{"formula": "gas-phase InCl2(OCH2CF3) fragmentation yielding InCl2 and OCH2CF3", "xc": "B2GP-PLYP-D3(BJ)//ωB97X-D3(BJ)", "remark": "not checked against measurements", "D_0 [eV]": 3.15}
{"formula": "splitting of a free SiOCl2 molecule into neutral SiCl2 and O fragments", "xc": "B2GP-PLYP-D3(BJ)//ωB97X-D3(BJ)", "remark": "not checked against measurements", "D_0 [eV]": 5.47}